gas-phase dissociative electron attachment e⁻ + In(CH2SiMe3)Cl2 → InCl2⁻ + CH2SiMe3 by PBE0-D3(BJ)//ωB97X-D3(BJ) (remark: not checked against measurements) -> thermochemical threshold at 0 K -0.55 eV
gas-phase dissociative ionization e⁻ + WO(OMe)2 → WO(OMe)⁺ + OCH3 + 2 e⁻ by B2GP-PLYP-D3(BJ)//ωB97X-D3(BJ) (remark: not checked against measurements; a ground state's spin is unsure) -> thermochemical threshold at 0 K 12.65 eV
gas-phase ion-pair formation e⁻ + Pt(MeCp) → Pt⁻ + MeCp⁺ + e⁻ by B2GP-PLYP-D3(BJ)//ωB97X-D3(BJ) (remark: not checked against measurements; a ground state's spin is unsure) -> thermochemical threshold at 0 K 8.69 eV
the gas-phase ion-pair formation e⁻ + ReO2(NMe2) → ReO2⁻ + NMe2⁺ + e⁻ by PBE0-D3(BJ)//ωB97X-D3(BJ) (remark: not checked against measurements; a ground state's spin is unsure; the ion is taken intact, though it has a lower isomer) -> thermochemical threshold at 0 K 10.65 eV
dissociative electron ionisation of an isolated ScFCl2 molecule giving neutral ScFCl, Cl⁺ and 2 outgoing electrons by PBE0-D3(BJ)//ωB97X-D3(BJ) (remark: not checked against measurements) -> thermochemical threshold at 0 K 18.14 eV
gas-phase negative ion formation via e⁻ + YCl2I → YClI⁻ + Cl by r²SCAN-D4//ωB97X-D3(BJ) (remark: not checked against measurements) -> thermochemical threshold at 0 K 4.05 eV
dissociative electron attachment to gas-phase BiCl3 yielding Cl⁻ and BiCl2 by ωB97M-V//ωB97X-D3(BJ) (remark: not checked against measurements) -> thermochemical threshold at 0 K -0.54 eV
gas-phase dissociative ionization e⁻ + PCl2(OSiMe3) → PCl2 + OSiMe3⁺ (rearranged) + 2 e⁻ by ωB97M-V//ωB97X-D3(BJ) (remark: not checked against measurements) -> thermochemical threshold at 0 K 10.41 eV
gas-phase dissociative electron attachment e⁻ + Rh(hfac)(C2H4) → Rh(hfac)⁻ + C2H4, hfac: hexafluoroacetylacetonato by PBE0-D3(BJ)//ωB97X-D3(BJ) (remark: not checked against measurements) -> thermochemical threshold at 0 K 0.13 eV
the gas-phase dissociative electron attachment e⁻ + SbHMe → SbH + CH3⁻ by PBE0-D3(BJ)//ωB97X-D3(BJ) (remark: not checked against measurements) -> thermochemical threshold at 0 K 2.28 eV
Al(NCO)⁻ + NCO channel of dissociative attachment to Al(NCO)2 in the gas phase by B2GP-PLYP-D3(BJ)//ωB97X-D3(BJ) (remark: not checked against measurements) -> thermochemical threshold at 0 K 3.17 eV
gas-phase dissociative electron attachment e⁻ + Cu(OEt) → Cu + OEt⁻ by B2GP-PLYP-D3(BJ)//ωB97X-D3(BJ) (remark: not checked against measurements) -> thermochemical threshold at 0 K 0.93 eV
the gas-phase dissociative ionization e⁻ + CuCl(OH) → CuCl⁺ + OH + 2 e⁻ by PBE0-D3(BJ)//ωB97X-D3(BJ) (remark: not checked against measurements) -> thermochemical threshold at 0 K 12.54 eV
reaction TaF2(NH2)(g) + e⁻ → TaF2⁺(g) + NH2(g) + 2e⁻ by r²SCAN-D4//ωB97X-D3(BJ) (remark: not checked against measurements) -> thermochemical threshold at 0 K 12.31 eV
gas-phase ion-pair formation e⁻ + Pt(MeCp)Me2 → Pt(MeCp)Me⁺ + CH3⁻ + e⁻ by PBE0-D3(BJ)//ωB97X-D3(BJ) (remark: not checked against measurements) -> thermochemical threshold at 0 K 9.37 eV
the gas-phase dissociative electron attachment e⁻ + GeMe3(NSi2H6) → GeMe3 + NSi2H6⁻ by PBE0-D3(BJ)//ωB97X-D3(BJ) (remark: not checked against measurements) -> thermochemical threshold at 0 K 1.19 eV
gas-phase dissociative electron attachment e⁻ + Si(vinyl)F → SiF⁻ + C2H3 by ωB97M-V//ωB97X-D3(BJ) (remark: not checked against measurements) -> thermochemical threshold at 0 K 2.98 eV
gas-phase dissociative ionization e⁻ + GaCl2(OPh) → GaCl2 + OPh⁺ + 2 e⁻ by ωB97M-V//ωB97X-D3(BJ) (remark: not checked against measurements) -> thermochemical threshold at 0 K 11.43 eV
the gas-phase dissociative ionization e⁻ + Ti(NH2)3(NMe2) → Ti(NH2)3 + NMe2⁺ + 2 e⁻ by ωB97M-V//ωB97X-D3(BJ) (remark: not checked against measurements; a ground state's spin is unsure; the ion is taken intact, though it has a lower isomer) -> thermochemical threshold at 0 K 11.86 eV
the gas-phase dissociative electron attachment e⁻ + AsHCl2 → AsHCl + Cl⁻ by r²SCAN-D4//ωB97X-D3(BJ) (remark: not checked against measurements) -> thermochemical threshold at 0 K -0.41 eV
the gas-phase dissociative electron attachment e⁻ + RhO → Rh + O⁻ by CCSD(T)//ωB97X-D3(BJ) (remark: not checked against measurements; some of this molecule's thresholds have a large triples correction; a ground state's spin is unsure; an atom's spin-orbit lowering may be too small) -> thermochemical threshold at 0 K 2.72 eV
gas-phase dissociative ionization e⁻ + ZnMeF → ZnF + CH3⁺ + 2 e⁻ by CCSD(T)//ωB97X-D3(BJ) (remark: not checked against measurements) -> thermochemical threshold at 0 K 13.15 eV
gas-phase ion-pair dissociation e⁻ + GaF2Br → GaF2⁺ + Br⁻ + e⁻ by B2GP-PLYP-D3(BJ)//ωB97X-D3(BJ) (remark: not checked against measurements) -> thermochemical threshold at 0 K 9.56 eV
the gas-phase dissociative ionization e⁻ + SiH3CH2SiH2Me → SiH3CHSiH2CH3⁺ (rearranged) + H + 2 e⁻, parent molecule: 1,3-disilabutane by r²SCAN-D4//ωB97X-D3(BJ) (remark: not checked against measurements) -> thermochemical threshold at 0 K 10.04 eV